First-principles data

| Crystal | Space group | Case | Method | Remark | Electron effective mass [m₀] |
|---|---|---|---|---|---|
| BaPbCl6 | R-3m, #166 | - | GGA-PBEsol | - | 0.22 |
| ZrSiC2 | P63mc | - | GGA-PBE | - | 0.22 |
| LuGa3O6 | Cm | - | GGA-PBEsol | doubtful: it relaxed to a cell whose proportions differ from the given one's by over 8% | 0.28 |
| MgZnSiGeO6 | R3, #146 | +1% uniaxial strain along [0001] | GGA-PBE | - | 0.32 |